Calculated properties

hexagonal Zr₆CoAs₂ [P6̄2m, No. 189], compare: mixture by PBEsol against the same mixture relaxed again → energy in PBEsol above the mixture of its competing phases -33 meV per atom
orthorhombic Cu₂NiTeO₆ [Ibca, No. 73] by r2SCAN+U → energy of formation -1.05 eV per atom